Computed values

Cd$_2$Zn$_2$(SH)S$_3$Br in P2$_1$/m by HSE06 -> theoretical direct band gap 2.87 eV, theoretical SOC-corrected band gap 2.85 eV
Ba$_3$Cu$_2$ScInO$_5$Te$_2$ in Cmce by HSE06 -> theoretical direct band gap 1.60 eV, theoretical SOC-corrected band gap 1.37 eV, crystal density 6.48 g/cm^3, energy relative to competing phases -7 meV/atom